DFT results

W(CH$_{3}$)Br(a) → WBr(a) + CH$_{3}$(a) on the tungsten (110) surface / rev-vdW-DF2 / W-C distance in the transition state (breaking bond) 2.88 Å / magnitude of the transition state's imaginary frequency (rigid slab) 156 cm-1 / net Bader charge on the adsorbate in the transition state -0.77 e / zero-point correction to the forward barrier -0.03 eV